First-principles data

DFT (PBE) gives Li2Zn2GaSb [#6] (under biaxial strain of -1.2% in the (001) plane) a longest center-to-vertex distance in the Zn coordination polyhedron of 3.059 Å and a strain perpendicular to the (001) plane of 0.313 %.

r2SCAN meta-GGA predicts that ZnPtO3 [#63] (under 4 GPa) has a longest center-to-vertex distance in the Zn coordination polyhedron of 2.028 Å and a change in cell volume of -2.225 %.